Calculated properties

| formula | symmetry | theory | remark | computed band gap [eV] |
|---|---|---|---|---|
| WMn | #221 | SCAN | not the ground state | 0.00 |